* Ca3FeN3 (Cmcm), (110) surface, film 12.8 angstroms in thickness: r2SCAN meta-GGA (remark: doubtful: the gap is so narrow that the bands may be crossed or inverted) calculated band gap 0.1 eV